DFT results

When Ni$_4$AgCuSn$_2$ intermetallic [#166] is calculated with revPBE, the density of states N(E) averaged over approximately E$_F$ ± 0.2 eV is 0.607 states/eV per atom. When α-trisilicon tetranitride [#159] (+1% biaxial strain in the (0001) plane, other dimensions held) is calculated with PBEsol, the mean nearest-neighbour (NN) spacing is 1.742 angstrom, the shortest Si–neighbor distance in the first coordination shell is 1.735 angstrom and the longest Si–neighbour distance in the first coordination sphere is 1.762 angstrom. When In2GaSb2Bi [Imm2] (-4.5% uniaxial strain along [001]) is calculated with LDA (remark: doubtful), the E(ε) − E(0) is 7.579 meV per atom. When FePdNi$_2$ intermetallic [#160] (-3% uniaxial strain along [0001], other dimensions held) is calculated with PBEsol, the density of states N(E) averaged over approximately E$_F$ ± 0.2 eV is 1.197 states/eV per atom, the average electron speed at the Fermi level is 2.630 10⁵ m/s, the near-E$_F$ spin polarization is -65.39 %, the largest on-site spin moment is 2.649 μB, the E(ε) − E(0) is 13.94 meV per atom and the uniaxial stress σ (positive in tension) is -12.67 GPa. We ran PBEsol on In$_4$ScAlN$_6$ (indium scandium aluminum nitride) [#156] and found that its lowest optical-branch frequency at the BZ center (negative for an imaginary mode) is 48.22 cm-1. When Tl$_{12}$NFBr$_8$ [#83] (+3% shear strain between [001] and [100]) is calculated with HSE06@PBE, the theoretical smallest direct gap is 1.692 eV. We ran PBE0@PBE on cubic perovskite caesium calcium fluoride (-2% biaxial strain in the (001) plane) and found that its theoretical band-gap energy is 10.4 eV. We ran PBEsol on aluminum(III) oxide [#148] and found that its lattice constant a is 4.814 angstrom, its lattice parameter c is 13.45 angstrom, its ρ is 3.764 g/cm^3 and its mean nearest-neighbour (NN) spacing is 1.853 angstrom. Measurements on Al2O3 (R-3c) find a density of 3.9 g/cm³ (Dupont fibre).